First-principles data

4H-SiC (space group P63mc), Ga on Si's site next to interstitial F, in its lowest form at each charge by DD-r2SCAN (remark: the pair may not be bound; not checked against measurements) → relaxation volume at charge -2, Fermi level at the top of the valence band 13.5 Å3, Ω_rel for q = -2 with EF at the conduction-band minimum 12.5 Å3, dE_f/dε_∥ ((001) biaxial strain, tension positive, charge state -2, EF = E_VBM) -294 meV/%, dE_f/dε for uniaxial stress ∥ [100] (ε > 0 in tension, q = -2, EF = E_VBM, min. over orientations) -127 meV/%, max. dE_f/dε over orientations (uniaxial stress ∥ [100], tensile ε > 0, q = -2, EF = E_VBM) -112 meV/%
cubic gallium phosphide, Ag interstitial (Agᵢ), in the lowest-lying minimum on its diffusion path by DFT-HSE06 (remark: a rival form or path lies close; not checked against measurements) → relaxation volume at charge +1, Fermi level at the top of the valence band 17.9 Å3, Ω_rel for q = +1 with EF at the conduction-band minimum 14.7 Å3
HZO (space group Pc), C–Y defect pair (C_O–Y_Zr), ordered alloy, lowest-energy configuration for each charge state by DD-r2SCAN (remark: not checked against measurements) → relaxation volume at charge +2, Fermi level at the top of the valence band 12.0 Å3, Ω_rel for q = +2 with EF at the conduction-band minimum 16.3 Å3
disilicon dinitride oxide (space group Cmc2₁), C–P defect pair (C_N–P_Si), most stable geometry for each charge state by DFT-HSE06 (remark: the pair may not be bound; not checked against measurements) → relaxation volume at charge -2, Fermi level at the top of the valence band 14.1 Å3, Ω_rel for q = -2 with EF at the conduction-band minimum -4.4 Å3, dE_f/dε_∥ ((001) biaxial strain, tension positive, charge state -2, EF = E_VBM) -251 meV/%, slope of defect formation energy vs. tensile strain, uniaxial stress along [100], charge -2, Fermi level at the valence band edge -69 meV/%
ferroelectric orthorhombic hafnium oxide, Mg–Mg defect pair (Mg_Hf–Mg_Hf), most stable geometry for each charge state by DFT-r2SCAN (remark: not checked against measurements) → relaxation volume at charge -2, Fermi level at the top of the valence band 4.5 Å3, Ω_rel for q = -2 with EF at the conduction-band minimum 0.9 Å3, dE_f/dε_∥ ((001) biaxial strain, tension positive, charge state -2, EF = E_VBM) 16 meV/%, slope of defect formation energy vs. tensile strain, uniaxial stress along [100], charge -2, Fermi level at the valence band edge 78 meV/%
zinc-blende GaSb (space group F-43m), Sc on Ga's site, in its lowest form at each charge by DFT-r2SCAN (remark: not checked against measurements) → relaxation volume ΔV_rel of the 0 charge state 15.4 Å3, strain derivative of the formation energy in charge state 0 under tensile biaxial strain in the (001) plane -59 meV/%, formation energy change per unit tensile strain under [110] uniaxial stress, defect charge 0 -29 meV/%
iridium monosilicide (space group Pnma), F interstitial (Fᵢ), lowest-energy F defect, F replaces Si by kick-out, CN = 1 Si + 1 Ir, off-lattice displacement of host Si by DFT-r2SCAN (remark: rough, from a coarse k-mesh) → trace of the relaxation volume tensor 12.3 Å3
ZB gallium arsenide, Ga–Mg defect pair (Ga_As–Mg_Ga), most stable geometry for each charge state by DD-r2SCAN → relaxation volume ΔV_rel of the 0 charge state 12.5 Å3, minimum dE_f/dε over defect orientations for biaxial tensile strain in the (001) plane, charge state 0 -88 meV/%, largest (most positive or least negative) strain derivative of the formation energy among defect orientations, (001) biaxial tension, q = 0 -57 meV/%, minimum ∂E_form/∂ε over orientations, uniaxial tension along [110] with lateral relaxation, charge state 0 -93 meV/%, highest slope of formation energy vs. tensile strain among defect orientations, uniaxial stress along [110], charge 0 7 meV/%
hexagonal La2O3 (space group P-3m1), Al on La's site next to N on O's site, in its lowest form at each charge by DFT-HSE06 (remark: not checked against measurements) → relaxation volume at charge -1, Fermi level at the top of the valence band -0.6 Å3, Ω_rel for q = -1 with EF at the conduction-band minimum -1.5 Å3, dE_f/dε_∥ ((001) biaxial strain, tension positive, charge state -1, EF = E_VBM) 144 meV/%, dE_f/dε for uniaxial stress ∥ [100] (ε > 0 in tension, q = -1, EF = E_VBM, min. over orientations) 20 meV/%, max. dE_f/dε over orientations (uniaxial stress ∥ [100], tensile ε > 0, q = -1, EF = E_VBM) 27 meV/%
α-Al2O3 (space group R-3c), C on O's site next to Si on Al's site, in its lowest form at each charge by DFT-HSE06 (remark: not checked against measurements) → relaxation volume at charge +1, Fermi level at the top of the valence band 2.5 Å3, Ω_rel for q = +1 with EF at the conduction-band minimum 10.7 Å3
cuprous oxide (space group Pn3̄m), Mg–Na defect pair (Mg_Cu–Na_Cu), most stable geometry for each charge state by DFT-r2SCAN (remark: not checked against measurements) → relaxation volume at charge +1, Fermi level at the top of the valence band -14.9 Å3, Ω_rel for q = +1 with EF at the conduction-band minimum -12.0 Å3, biaxial strain coefficient of the defect formation energy ((001) plane, tensile positive), lowest value over all orientations, charge state +1, Fermi energy at the valence-band edge 3 meV/%, largest (most positive) strain derivative of the formation energy among defect orientations, (001) biaxial tension, charge state +1, Fermi level at the valence band maximum 83 meV/%, dE_f/dε for uniaxial stress ∥ [110] (ε > 0 in tension, q = +1, EF = E_VBM, min. over orientations) -8 meV/%, max. dE_f/dε over orientations (uniaxial stress ∥ [110], tensile ε > 0, q = +1, EF = E_VBM) 25 meV/%
monoclinic ZrO2 (space group P21/c), Ge on Zr's site next to Si on Zr's site, in its lowest form at each charge by DFT-HSE06 (remark: not checked against measurements) → relaxation volume ΔV_rel of the 0 charge state -3.2 Å3, strain derivative of the formation energy in charge state 0 under tensile biaxial strain in the (001) plane 219 meV/%, formation energy change per unit tensile strain under [100] uniaxial stress, defect charge 0 -1 meV/%
rhombohedral lanthanum aluminate (space group R3̄c), Ni substituting for Al (Ni_Al), most stable geometry for each charge state by DFT-r2SCAN (remark: rough, as the host's stress is far from linear; not checked against measurements) → relaxation volume at charge +1, Fermi level at the top of the valence band -0.4 Å3, Ω_rel for q = +1 with EF at the conduction-band minimum -1.4 Å3, dE_f/dε_∥ ((001) biaxial strain, tension positive, charge state +1, EF = E_VBM) 0 meV/%, slope of defect formation energy vs. tensile strain, uniaxial stress along [100], charge +1, Fermi level at the valence band edge 0 meV/%
silicon-I, Zn–Zn defect pair (Zn_Si–Zn_Si), most stable geometry for each charge state by DFT-r2SCAN → relaxation volume at charge -2, Fermi level at the top of the valence band 5.3 Å3, Ω_rel for q = -2 with EF at the conduction-band minimum 10.9 Å3, dE_f/dε_∥ ((001) biaxial strain, tension positive, charge state -2, EF = E_VBM) -40 meV/%, dE_f/dε for uniaxial stress ∥ [110] (ε > 0 in tension, q = -2, EF = E_VBM, min. over orientations) -66 meV/%, max. dE_f/dε over orientations (uniaxial stress ∥ [110], tensile ε > 0, q = -2, EF = E_VBM) 29 meV/%
wurtzite zinc oxide (space group P6₃mc), Te substituting for O (Te_O), most stable geometry for each charge state by DD-r2SCAN (remark: not checked against measurements) → relaxation volume ΔV_rel of the 0 charge state 21.1 Å3, strain derivative of the formation energy in charge state 0 under tensile biaxial strain in the (001) plane -203 meV/%, formation energy change per unit tensile strain under [100] uniaxial stress, defect charge 0 -56 meV/%
β-gallium oxide (space group C2/m), Fe–Li defect pair (Fe_Ga–Li_Ga), most stable geometry for each charge state by DFT-HSE06 (remark: not checked against measurements) → relaxation volume at charge -1, Fermi level at the top of the valence band 0.2 Å3, Ω_rel for q = -1 with EF at the conduction-band minimum -7.2 Å3
wurtzite gallium nitride (space group P6₃mc), Be–Si defect pair (Be_Ga–Si_Ga), most stable geometry for each charge state by DFT-HSE06 (remark: not checked against measurements) → relaxation volume ΔV_rel of the 0 charge state -12.5 Å3, strain derivative of the formation energy in charge state 0 under tensile biaxial strain in the (001) plane 255 meV/%, minimum ∂E_form/∂ε over orientations, uniaxial tension along [100] with lateral relaxation, charge state 0 83 meV/%, highest slope of formation energy vs. tensile strain among defect orientations, uniaxial stress along [100], charge 0 88 meV/%
RuTi (space group Pm3̄m), O trapped at a vacancy of Ti, O coordinated by 1 Ru and 4 Ti, one Ru atom displaced from its own site onto the Ti sublattice by DFT-r2SCAN (remark: rough, from a coarse k-mesh) → trace of the relaxation volume tensor -2.8 Å3
beta-silicon nitride, Al–B defect pair (Al_Si–B_Si), most stable geometry for each charge state by DFT-HSE06 (remark: not checked against measurements) → relaxation volume at charge -1, Fermi level at the top of the valence band -2.2 Å3, Ω_rel for q = -1 with EF at the conduction-band minimum -4.4 Å3
zinc-blende CdTe (space group F-43m), As on Te's site next to Cl on Te's site, in its lowest form at each charge by DFT-HSE06 (remark: not checked against measurements) → relaxation volume ΔV_rel of the 0 charge state -12.7 Å3, minimum dE_f/dε over defect orientations for biaxial tensile strain in the (001) plane, charge state 0 21 meV/%, largest (most positive or least negative) strain derivative of the formation energy among defect orientations, (001) biaxial tension, q = 0 23 meV/%, minimum ∂E_form/∂ε over orientations, uniaxial tension along [110] with lateral relaxation, charge state 0 0 meV/%, highest slope of formation energy vs. tensile strain among defect orientations, uniaxial stress along [110], charge 0 20 meV/%
molybdenum disilicide (space group I4/mmm), F trapped at a vacancy of Mo, F adjacent to 1 Si by DFT-r2SCAN (remark: rough, from a coarse k-mesh) → trace of the relaxation volume tensor 3.4 Å3
BN (space group F-43m), interstitial Hf, in the lowest form on its migration path by DFT-r2SCAN (remark: not checked against measurements) → relaxation volume at charge +2, Fermi level at the top of the valence band 27.2 Å3, Ω_rel for q = +2 with EF at the conduction-band minimum 28.3 Å3
titanium disilicide (space group Cmcm), N trapped at a vacancy of Si, energetically preferred Si site, 3 Si and 2 Ti in the coordination shell of N by DFT-r2SCAN (remark: rough, from a coarse k-mesh) → trace of the relaxation volume tensor 4.2 Å3
nickel (space group Fm3̄m), B hopping between interstitial positions, FM, at the highest saddle point for 3D diffusion, B coordinated by 6 Ni by RPBE (remark: rough, from a coarse k-mesh) → trace of the relaxation volume tensor 10.4 Å3
zinc-blende aluminum arsenide (space group F4̄3m), S interstitial (Sᵢ), in the lowest-lying minimum on its diffusion path by DFT-HSE06 (remark: not checked against measurements) → relaxation volume ΔV_rel of the 0 charge state 20.4 Å3
hafnon (hafnium silicate), P–Y defect pair (P_Si–Y_Hf), most stable geometry for each charge state by DFT-HSE06 (remark: not checked against measurements) → relaxation volume at charge +1, Fermi level at the top of the valence band 8.0 Å3, Ω_rel for q = +1 with EF at the conduction-band minimum 11.9 Å3
zinc-blende ZnS (space group F4̄3m), Al–Al defect pair (Al_Zn–Al_Zn), most stable geometry for each charge state by DFT-HSE06 (remark: the pair may not be bound; not checked against measurements) → relaxation volume at charge +2, Fermi level at the top of the valence band 6.1 Å3, Ω_rel for q = +2 with EF at the conduction-band minimum 26.4 Å3, biaxial strain coefficient of the defect formation energy ((001) plane, tensile positive), lowest value over all orientations, charge state +2, Fermi energy at the valence-band edge -26 meV/%, largest (most positive) strain derivative of the formation energy among defect orientations, (001) biaxial tension, charge state +2, Fermi level at the valence band maximum -20 meV/%, dE_f/dε for uniaxial stress ∥ [110] (ε > 0 in tension, q = +2, EF = E_VBM, min. over orientations) -13 meV/%, max. dE_f/dε over orientations (uniaxial stress ∥ [110], tensile ε > 0, q = +2, EF = E_VBM) -9 meV/%